Relaxed structures from a DFT study of randomly placed Pt atoms on Ru sites in RuAl (Pm-3m); 2.8 per 100 lattice sites, or 6% of the Ru sites

They can include metastable forms, forms that only their symmetry keeps from distorting, and reference structures, such as a clean host or a free molecule. Many lattices were held, and may come from another functional. Learned potentials proposed many of the starting structures, and made any amorphous part.

A periodic cell (106 Al, 6 Pt and 100 Ru atoms), relaxed in PBEsol with the lattice free:
212
Lattice="-0.0043 -11.914 5.9597 2.9761 -5.9591 -11.9256 14.8982 2.9854 2.9828" pbc="T T T"
Al 4.499 -7.414 -10.459
Pt 2.976 -8.938 -8.961
Ru 2.971 -5.967 -8.96
Pt 8.945 -5.948 -8.963
Ru 5.93 -8.935 -8.922
Ru 11.9 -5.957 -8.943
Ru 5.975 -5.949 -8.947
Al 4.423 -13.423 -7.495
Al 4.443 -10.46 -7.477
Al 7.493 -10.422 -7.51
Al 10.408 -10.419 -7.453
Al 4.464 -7.383 -7.457
Al 7.444 -7.443 -7.461
Al 13.402 -7.445 -7.454
Al 4.468 -4.483 -7.452
Al 16.347 -4.432 -7.48
Al 10.443 -7.477 -7.428
Al 13.407 -4.469 -7.448
Al 7.416 -4.45 -7.423
Al 10.466 -4.449 -7.426
Ru 2.968 -14.897 -5.967
Ru 5.936 -14.849 -5.968
Ru 2.992 -11.92 -5.962
Pt 5.964 -11.92 -5.952
Ru 8.914 -11.917 -5.965
Ru 11.904 -11.911 -5.965
Ru 3.004 -8.936 -5.984
Pt 5.948 -8.946 -5.955
Ru 8.91 -8.936 -5.961
Ru 11.917 -8.944 -5.953
Ru 14.889 -8.935 -5.964
Ru 11.915 -5.967 -5.969
Ru 14.912 -5.959 -5.965
Ru 2.957 -5.949 -5.956
Ru 8.938 -5.949 -5.982
Ru 2.97 -2.987 -5.97
Ru 5.946 -2.978 -5.95
Ru 8.948 -2.983 -5.967
Ru 11.927 -2.965 -5.951
Ru 5.959 -5.969 -5.949
Ru 14.892 -2.973 -5.949
Al 4.467 -16.381 -4.477
Al 7.415 -16.348 -4.508
Al 10.417 -13.404 -4.473
Al 13.403 -13.389 -4.476
Al 10.412 -10.426 -4.476
Al 13.404 -10.424 -4.472
Al 16.384 -10.413 -4.473
Al 10.42 -7.441 -4.481
Al 13.416 -7.439 -4.471
Al 4.464 -4.468 -4.468
Al 7.45 -4.465 -4.472
Al 10.436 -4.467 -4.475
Al 13.39 -4.496 -4.497
Al 16.387 -4.462 -4.469
Al 10.427 -1.484 -4.464
Al 13.381 -1.451 -4.491
Al 16.402 -1.471 -4.498
Al 4.43 -13.425 -4.439
Al 7.48 -13.437 -4.433
Al 4.412 -10.431 -4.423
Al 7.496 -10.429 -4.419
Al 16.362 -7.465 -4.439
Al 4.429 -7.415 -4.444
Al 7.48 -7.411 -4.446
Al 1.509 -4.437 -4.441
Ru 2.97 -14.899 -2.981
Ru 5.95 -14.897 -2.979
Ru 8.943 -14.921 -2.97
Ru 11.917 -14.885 -2.984
Ru 14.88 -14.876 -2.993
Ru 2.959 -11.926 -2.966
Ru 5.954 -11.917 -2.995
Ru 8.945 -11.926 -2.968
Ru 11.912 -11.912 -2.984
Ru 14.893 -11.907 -2.984
Ru 2.972 -8.939 -2.962
Ru 5.956 -8.929 -3.006
Ru 8.946 -8.926 -2.97
Ru 11.916 -8.932 -2.986
Ru 14.89 -8.939 -2.972
Ru 11.92 -5.958 -2.984
Ru 2.966 -5.944 -2.965
Ru 5.958 -5.946 -2.979
Ru 8.949 -5.943 -2.975
Ru 14.902 -5.936 -2.978
Ru 2.985 -2.97 -2.964
Ru 5.959 -2.961 -2.98
Ru 8.944 -2.976 -2.981
Ru 11.936 -2.974 -2.983
Pt 14.886 -2.966 -2.969
Al 4.469 -13.403 -1.489
Al 7.439 -13.409 -1.49
Al 10.427 -13.41 -1.491
Al 13.403 -13.398 -1.489
Al 16.375 -13.403 -1.491
Al 1.477 -10.429 -1.49
Al 4.476 -10.431 -1.495
Al 7.438 -10.427 -1.499
Al 10.424 -10.419 -1.497
Al 13.401 -10.42 -1.494
Al 16.384 -10.419 -1.494
Al 1.473 -7.44 -1.498
Al 4.476 -7.447 -1.502
Al 7.442 -7.44 -1.502
Al 10.435 -7.436 -1.496
Al 13.409 -7.439 -1.496
Al 16.391 -7.437 -1.501
Al 1.474 -4.467 -1.485
Al 4.472 -4.461 -1.488
Al 7.447 -4.459 -1.496
Al 10.444 -4.465 -1.497
Al 13.379 -4.493 -1.465
Al 16.415 -4.491 -1.47
Al 1.489 -1.485 -1.483
Al 4.449 -1.505 -1.454
Al 7.474 -1.512 -1.462
Al 10.431 -1.484 -1.497
Al 13.373 -1.449 -1.459
Ru 2.971 -11.915 -0.004
Ru 5.956 -11.918 0.013
Ru 8.936 -11.915 -0.006
Ru 11.902 -11.9 -0.012
Ru 14.889 -11.905 -0.006
Ru 2.965 -8.927 -0.016
Ru 5.956 -8.933 -0.012
Ru 8.944 -8.923 -0.017
Ru 11.915 -8.933 -0.001
Ru 14.893 -8.932 -0.002
Ru 2.991 -5.967 -0.009
Ru 5.957 -5.954 -0.001
Ru 8.934 -5.953 -0.007
Ru 11.91 -5.965 0.012
Ru 14.895 -5.956 0.001
Ru 2.962 -2.993 0.004
Ru 5.959 -2.98 0.002
Ru 8.957 -2.994 -0.003
Ru 11.914 -2.972 0.007
Ru 14.892 -2.971 -0.017
Ru 2.984 0.021 -0.012
Ru 5.961 0.004 0.001
Ru 8.945 0.003 -0.003
Ru 11.905 0.017 0.013
Ru 14.894 0.012 0.012
Al 1.484 -13.408 1.492
Al 4.437 -13.424 1.466
Al 7.47 -13.428 1.464
Al 1.487 -10.43 1.488
Al 4.441 -10.399 1.456
Al 7.474 -10.4 1.454
Al 10.416 -10.422 1.491
Al 13.404 -10.426 1.494
Al 16.371 -10.43 1.496
Al 4.472 -7.452 1.492
Al 7.447 -7.451 1.485
Al 1.483 -7.44 1.491
Al 10.421 -7.445 1.495
Al 13.408 -7.446 1.493
Al 1.516 -4.507 1.472
Al 4.462 -4.464 1.505
Al 7.446 -4.462 1.493
Al 10.424 -4.474 1.493
Al 13.409 -4.463 1.483
Al 4.436 -1.511 1.465
Al 7.478 -1.51 1.457
Al 10.42 -1.483 1.495
Al 13.408 -1.48 1.494
Al 10.42 1.496 1.498
Al 13.408 1.496 1.501
Ru 2.989 -11.911 2.978
Pt 5.956 -11.911 2.982
Ru 8.917 -11.91 2.978
Ru 11.906 -11.905 2.979
Ru 14.888 -11.924 2.986
Ru 5.968 -8.959 2.963
Ru 2.973 -8.936 2.971
Ru 8.936 -8.93 2.98
Ru 11.914 -8.933 2.978
Ru 14.892 -8.935 2.981
Ru 2.981 -5.965 3.001
Ru 5.97 -5.964 2.965
Ru 8.933 -5.955 2.981
Ru 11.917 -5.952 2.978
Ru 14.893 -5.956 2.983
Ru 5.962 -2.952 2.967
Ru 8.937 -2.979 2.982
Ru 11.904 -2.987 2.969
Ru 14.891 -2.977 2.976
Ru 11.909 0.005 2.979
Ru 14.893 0.009 3.002
Al 4.505 -7.475 4.432
Al 13.373 -1.51 4.438
Al 1.487 -10.416 4.465
Al 4.443 -10.387 4.495
Al 7.471 -10.398 4.499
Al 10.421 -10.421 4.466
Al 13.405 -10.426 4.472
Al 7.438 -7.444 4.467
Al 10.43 -7.435 4.467
Al 13.403 -7.449 4.468
Al 10.421 -4.465 4.474
Al 13.401 -4.459 4.466
Ru 14.882 -5.959 5.947
Ru 14.88 -2.963 5.947
Ru 5.96 -8.931 5.959
Ru 8.954 -8.909 5.958
Ru 11.915 -8.933 5.963
Ru 14.898 -8.928 5.961
Ru 11.916 -5.95 5.959
Al 7.479 -10.394 7.417
Al 13.404 -7.441 7.448
Ru 14.892 -8.923 8.938

A periodic cell (106 Al, 6 Pt and 100 Ru atoms), relaxed in PBEsol with the lattice free:
212
Lattice="-2.98 5.9643 -11.9207 2.9795 -11.9275 -5.9597 -14.897 -2.9815 -0.0005" pbc="T T T"
Al -13.401 -7.454 -16.395
Al -4.499 -7.488 -16.354
Al -10.458 -7.43 -16.421
Al -7.42 -7.428 -16.417
Al -7.452 -4.467 -16.401
Al -4.495 -4.441 -16.371
Al -1.459 -4.441 -16.37
Ru -11.9 -8.951 -14.903
Pt -8.939 -8.947 -14.903
Ru -14.888 -5.953 -14.892
Ru -11.919 -5.96 -14.902
Ru -8.951 -5.967 -14.915
Ru -5.969 -5.951 -14.912
Ru -2.97 -5.952 -14.933
Ru 0.016 -5.955 -14.913
Ru -14.898 -2.986 -14.898
Ru -11.917 -2.981 -14.902
Ru -8.938 -2.985 -14.9
Ru -5.968 -2.974 -14.892
Ru -2.98 -2.978 -14.897
Al -4.465 -7.408 -13.47
Al -10.457 -10.464 -13.383
Al -13.402 -10.437 -13.41
Al -13.4 -7.465 -13.418
Al -10.445 -7.437 -13.391
Al -7.454 -7.395 -13.417
Al -1.466 -7.42 -13.448
Al -13.408 -4.465 -13.405
Al -10.424 -4.472 -13.41
Al -7.456 -4.476 -13.406
Al -4.469 -4.487 -13.418
Al -1.489 -4.482 -13.418
Al -16.389 -1.5 -13.412
Al -13.412 -1.496 -13.411
Al -10.423 -1.497 -13.41
Al -7.45 -1.496 -13.404
Al -4.471 -1.494 -13.406
Al -1.491 -1.491 -13.403
Al -7.445 1.499 -13.407
Al -4.469 1.499 -13.411
Ru -11.913 -8.942 -11.918
Ru -8.913 -8.946 -11.943
Pt -5.956 -8.945 -11.921
Pt -2.981 -8.945 -11.921
Ru -0.029 -8.934 -11.912
Ru -14.894 -5.969 -11.926
Ru -11.926 -5.971 -11.929
Ru -8.944 -5.959 -11.92
Ru -5.947 -5.982 -11.92
Ru -2.975 -5.981 -11.925
Ru 0.007 -5.96 -11.923
Ru -14.9 -2.983 -11.906
Ru -11.919 -2.982 -11.926
Ru -8.941 -2.98 -11.904
Ru -5.956 -2.988 -11.925
Ru -2.988 -2.999 -11.932
Ru -14.908 -0.006 -11.938
Ru -11.92 0.016 -11.943
Ru -8.929 -0.006 -11.933
Ru -5.949 0.011 -11.93
Ru -2.982 -0.004 -11.922
Ru -14.905 2.983 -11.925
Ru -11.922 2.979 -11.904
Ru -8.938 2.979 -11.913
Ru -5.957 2.994 -11.913
Ru -2.983 2.988 -11.931
Al -7.427 -4.497 -10.454
Al -13.385 -1.467 -10.458
Al -10.462 -1.467 -10.458
Al -7.418 -1.47 -10.459
Al -1.513 -1.527 -10.46
Al -13.442 1.465 -10.458
Al -10.399 1.462 -10.451
Al -1.512 1.514 -10.456
Al -7.474 -10.458 -10.396
Al -4.469 -10.483 -10.38
Al -13.414 -10.429 -10.434
Al -10.422 -10.421 -10.435
Al -13.409 -7.451 -10.429
Al -10.418 -7.455 -10.434
Al -7.481 -7.42 -10.402
Al -4.468 -7.401 -10.385
Al -1.464 -7.414 -10.399
Al -13.383 -4.491 -10.448
Al -10.459 -4.491 -10.449
Al -4.469 -4.478 -10.428
Al -1.49 -4.473 -10.431
Al -4.466 -1.5 -10.434
Al -16.383 1.49 -10.431
Al -7.449 1.494 -10.417
Al -4.466 1.496 -10.423
Al -4.446 4.445 -10.4
Ru -11.909 -11.914 -8.952
Ru -5.96 -8.943 -8.961
Ru -2.983 -8.935 -8.97
Ru -11.931 0.01 -8.952
Ru -8.941 -0.032 -8.952
Ru -5.942 -0.013 -8.953
Ru -2.95 -0.012 -8.951
Ru -8.95 -11.939 -8.928
Ru -5.968 -11.94 -8.926
Ru -11.922 -8.942 -8.94
Ru -8.942 -8.939 -8.941
Ru 0.007 -8.938 -8.94
Ru -11.917 -5.965 -8.94
Ru -5.968 -5.951 -8.927
Ru -14.899 -5.95 -8.94
Ru -8.949 -5.935 -8.928
Ru -2.971 -5.95 -8.926
Ru 0.013 -5.947 -8.928
Pt -14.892 -2.983 -8.94
Ru -11.92 -2.973 -8.938
Pt -8.945 -2.978 -8.938
Ru -5.976 -2.982 -8.938
Ru -2.985 -2.984 -8.939
Ru -14.902 -0.016 -8.942
Ru -8.971 2.97 -8.907
Ru -5.96 2.979 -8.917
Ru -2.969 2.975 -8.933
Al -10.431 -10.425 -7.457
Al -7.448 -10.428 -7.459
Al -4.467 -10.431 -7.459
Al -1.51 -10.404 -7.482
Al 1.519 -10.411 -7.475
Al -10.426 -7.452 -7.453
Al -7.452 -7.452 -7.457
Al -4.47 -7.458 -7.461
Al -1.486 -7.458 -7.453
Al -4.467 -1.487 -7.451
Al -10.43 1.424 -7.454
Al -7.45 1.437 -7.503
Al -4.437 1.458 -7.482
Al -10.441 -13.426 -7.448
Al 1.49 -7.456 -7.447
Al -13.407 -7.447 -7.446
Al -13.378 -4.496 -7.427
Al -10.461 -4.488 -7.421
Al -7.43 -4.487 -7.415
Al -4.476 -4.466 -7.448
Al -1.485 -4.463 -7.445
Al -13.384 -1.462 -7.426
Al -10.459 -1.461 -7.425
Al -7.419 -1.457 -7.422
Al -1.514 -1.52 -7.424
Al -1.518 1.512 -7.417
Ru -11.913 -11.922 -5.961
Ru -8.947 -11.913 -5.974
Ru -5.958 -11.924 -5.966
Ru -2.955 -11.917 -5.97
Pt 0.001 -11.927 -5.959
Ru 2.965 -11.928 -5.96
Ru 0.003 -8.958 -5.96
Ru -11.917 -8.944 -5.96
Ru -8.939 -8.944 -5.962
Ru -5.962 -8.94 -5.968
Ru -2.981 -8.941 -5.967
Ru -8.94 -5.966 -5.955
Ru -5.951 -5.972 -5.951
Ru -2.982 -5.964 -5.961
Ru -0.001 -5.969 -5.96
Ru -14.897 -2.985 -5.976
Ru -11.921 -2.982 -5.955
Ru -8.939 -2.971 -5.973
Ru -5.953 -2.976 -5.955
Ru 0.001 -2.985 -5.954
Ru -5.947 0.028 -5.951
Ru -2.978 -0.005 -5.955
Ru -11.915 -5.981 -5.937
Ru -2.989 -2.993 -5.947
Ru -14.913 -0.006 -5.946
Ru -11.926 0.013 -5.939
Ru -8.931 0.014 -5.948
Al -10.428 -10.432 -4.47
Al -7.447 -10.433 -4.477
Al -13.408 -7.469 -4.467
Al -10.424 -7.463 -4.462
Al -7.446 -7.46 -4.468
Al -4.47 -7.463 -4.468
Al -1.49 -7.462 -4.475
Al 1.489 -7.458 -4.47
Al -13.41 -4.469 -4.475
Al -10.42 -4.465 -4.472
Al -7.455 -4.469 -4.479
Al -4.473 -4.477 -4.466
Al -1.489 -4.479 -4.471
Al -13.415 -1.495 -4.476
Al -10.425 -1.491 -4.472
Al -7.448 -1.488 -4.473
Al -4.467 -1.486 -4.464
Al -1.488 -1.49 -4.47
Al -1.5 1.485 -4.469
Al -4.436 1.462 -4.431
Ru -11.917 -5.962 -2.983
Ru -8.937 -5.964 -2.978
Ru -5.961 -5.964 -2.979
Ru -2.978 -5.968 -2.978
Ru -0.005 -5.97 -2.979
Ru -14.897 -2.982 -2.987
Ru -11.919 -2.979 -2.982
Ru -8.936 -2.98 -2.979
Ru -5.967 -2.992 -2.987
Ru -2.978 -2.987 -2.982
Ru 0.01 -2.994 -2.991
Ru -5.954 -0.014 -2.967
Ru -2.97 -0.01 -2.952
Al -13.414 -4.467 -1.494
Al -10.431 -4.461 -1.493
Al -7.447 -4.463 -1.489
Al -10.428 -1.5 -1.479
Al -7.447 -1.497 -1.477
Al -4.488 -1.526 -1.505
Al -1.464 -1.518 -1.514

A periodic cell (106 Al, 6 Pt and 100 Ru atoms), relaxed in PBEsol with the lattice free:
212
Lattice="-0.0001 -5.9565 11.9116 -8.9424 8.9439 5.9606 -11.9261 -8.9451 -2.983" pbc="T T T"
Al -13.424 -7.457 -1.488
Al -10.45 -7.486 -1.468
Ru -11.928 -8.944 -0.004
Ru -14.911 -5.96 -0.004
Ru -11.929 -5.965 -0.001
Ru -8.945 -5.96 -0.024
Ru -8.942 -2.978 -0.003
Ru -5.948 -2.97 0.011
Ru -0.008 -0.003 0.005
Al -13.425 -7.459 1.489
Al -10.426 -7.455 1.479
Al -16.401 -4.462 1.482
Al -13.423 -4.466 1.485
Al -10.427 -4.464 1.478
Al -7.457 -4.468 1.474
Al -4.463 -4.468 1.488
Al -13.421 -1.489 1.495
Al -10.435 -1.491 1.492
Al -7.454 -1.49 1.485
Al -4.465 -1.487 1.5
Al -1.498 -1.491 1.497
Al -4.468 1.494 1.489
Ru -11.924 -8.939 2.967
Ru -8.945 -8.943 2.988
Ru -14.92 -5.97 2.961
Ru -8.935 -5.968 2.954
Ru -5.965 -5.962 2.952
Ru -11.925 -5.943 2.951
Ru -17.887 -2.981 2.98
Ru -14.902 -2.991 2.985
Ru -11.922 -2.984 2.99
Ru -8.941 -2.978 2.971
Ru -5.967 -2.981 2.974
Ru -2.984 -2.981 2.995
Ru -17.886 0.018 2.959
Ru -14.91 0.007 2.974
Ru -11.921 0.001 2.978
Ru -8.936 0.011 2.969
Ru -5.974 0.013 2.967
Ru -2.985 0.003 2.981
Ru -8.95 2.983 2.978
Ru -5.961 2.988 2.978
Al -10.467 -10.462 4.44
Al -13.391 -7.42 4.433
Al -10.46 -7.42 4.435
Al -7.437 -7.423 4.44
Al -13.442 -4.504 4.446
Al -10.398 -4.5 4.441
Al -4.499 -4.497 4.44
Al -13.436 -1.471 4.444
Al -10.402 -1.469 4.443
Al -4.502 -1.463 4.446
Al -1.477 -1.46 4.445
Al -13.362 -10.427 4.463
Al -16.394 -4.474 4.472
Al -7.461 -4.478 4.466
Al -19.371 -1.487 4.462
Al -16.397 -1.489 4.466
Al -7.456 -1.494 4.469
Al -16.374 1.46 4.495
Al -13.409 1.482 4.476
Al -10.435 1.489 4.469
Al -7.453 1.499 4.466
Al -4.477 1.486 4.469
Al -13.407 4.473 4.477
Al -10.441 4.469 4.469
Al -7.454 4.484 4.463
Ru -5.962 -2.99 5.946
Ru -0.03 -2.988 5.928
Ru -5.972 2.999 5.949
Ru -11.93 -11.921 5.951
Pt -8.953 -8.95 5.953
Pt -14.902 -8.939 5.95
Ru -11.925 -8.915 5.952
Ru -14.911 -5.98 5.954
Ru -8.942 -5.986 5.954
Ru -5.962 -5.96 5.956
Ru -11.922 -5.941 5.951
Ru -17.884 -2.981 5.957
Ru -14.891 -2.984 5.956
Pt -11.915 -2.982 5.955
Ru -8.953 -2.987 5.955
Pt -2.988 -2.979 5.955
Ru -17.887 -0.007 5.957
Ru -14.897 -0.014 5.965
Ru -11.918 -0.017 5.956
Ru -8.94 0.004 5.954
Ru -5.968 0.005 5.952
Ru -2.985 -0.015 5.977
Ru -14.901 2.981 5.959
Ru -11.919 2.977 5.959
Ru -8.942 2.986 5.959
Ru -11.921 5.962 5.965
Ru -8.954 5.952 5.97
Al -10.495 -10.431 7.44
Al -4.47 -7.444 7.442
Al -16.397 -4.472 7.447
Al -7.458 -4.476 7.441
Al -19.374 -1.491 7.449
Al -16.399 -1.494 7.449
Al -7.451 -1.491 7.443
Al -4.529 -1.489 7.444
Al -16.403 1.482 7.433
Al -13.41 1.483 7.441
Al -10.431 1.484 7.443
Al -7.442 1.491 7.443
Al -4.5 1.516 7.42
Al -13.385 -10.46 7.459
Al -16.425 -7.422 7.473
Al -13.386 -7.417 7.466
Al -10.46 -7.423 7.473
Al -7.429 -7.432 7.47
Al -13.439 -4.502 7.46
Al -10.399 -4.5 7.466
Al -4.496 -4.491 7.472
Al -1.468 -4.493 7.473
Al -13.429 -1.466 7.467
Al -10.399 -1.464 7.47
Al -10.44 4.469 7.457
Al -7.447 4.478 7.452
Pt -8.944 -11.92 8.93
Ru -8.943 -8.961 8.912
Ru -14.9 -8.946 8.903
Ru -11.929 -8.939 8.937
Ru -5.954 -8.939 8.935
Ru -14.914 -5.964 8.945
Ru -8.934 -5.972 8.947
Ru -2.979 -5.957 8.935
Ru -17.891 -2.98 8.936
Ru -14.891 -2.977 8.919
Ru -11.923 -2.981 8.919
Ru -8.94 -2.981 8.939
Ru -5.967 -2.983 8.935
Ru -2.982 -2.956 8.911
Ru -14.913 0.009 8.942
Ru -11.92 0.004 8.934
Ru -8.926 0.013 8.946
Ru -5.952 0.011 8.944
Ru -11.925 2.977 8.933
Ru -8.934 2.972 8.926
Ru -5.963 2.986 8.94
Ru -8.938 5.966 8.935
Ru -11.919 -11.931 8.96
Ru -17.895 -5.951 8.961
Ru -5.959 -5.96 8.955
Ru -11.923 -5.94 8.953
Al -13.421 -10.425 10.42
Al -10.46 -10.397 10.447
Al -7.427 -10.398 10.445
Al -16.376 -7.481 10.395
Al -13.419 -7.454 10.418
Al -10.433 -7.457 10.421
Al -7.455 -7.462 10.424
Al -4.461 -7.448 10.424
Al -13.418 -4.461 10.427
Al -10.43 -4.462 10.426
Al -7.455 -4.468 10.426
Al -4.46 -4.456 10.419
Al -1.491 -4.464 10.416
Al -19.41 -4.433 10.404
Al -16.376 -4.432 10.405
Al -16.378 -1.519 10.404
Al -13.412 -1.484 10.421
Al -10.441 -1.489 10.415
Al -7.447 -1.488 10.422
Al -4.492 -1.518 10.443
Al -13.414 1.5 10.426
Al -10.437 1.496 10.427
Al -7.445 1.499 10.438
Al -10.414 4.441 10.393
Al -7.449 4.473 10.428
Ru -14.908 -8.939 11.907
Ru -11.936 -8.928 11.924
Ru -14.914 -5.966 11.903
Ru -11.927 -5.959 11.91
Ru -8.948 -5.957 11.915
Ru -5.959 -5.956 11.91
Ru -2.983 -5.958 11.916
Pt -17.889 -5.95 11.913
Ru -17.888 -2.974 11.939
Ru -14.899 -2.974 11.912
Ru -11.924 -2.973 11.909
Ru -8.943 -2.971 11.914
Ru -5.968 -2.983 11.921
Ru -2.977 -2.977 11.911
Ru -14.915 0.013 11.903
Ru -11.929 0.008 11.912
Ru -8.957 -0.009 11.905
Ru -5.963 0 11.913
Ru -11.926 3.001 11.913
Ru -8.945 2.984 11.913
Al -16.374 -7.47 13.425
Al -19.434 -4.467 13.401
Al -16.344 -4.459 13.396
Al -13.417 -4.466 13.397
Al -10.44 -4.463 13.398
Al -7.456 -4.458 13.397
Al -16.341 -1.488 13.401
Al -13.416 -1.483 13.399
Al -10.444 -1.486 13.401
Al -7.452 -1.48 13.407
Al -4.468 -1.48 13.397
Al -10.441 1.496 13.399
Al -7.479 1.466 13.377
Ru -14.9 -2.976 14.911
Ru -11.93 -2.977 14.889
Ru -11.924 0.006 14.895
Ru -8.95 0.003 14.892
Ru -5.963 0.026 14.892
Ru -8.929 2.965 14.893
Al -10.436 1.496 16.383
Al -7.475 1.471 16.415
